Calculated properties

## Lu<sub>3</sub>B<sub>2</sub>C<sub>3</sub> [Cmcm, No. 63]
DFT-r2SCAN results
theoretical band gap: 0.00 eV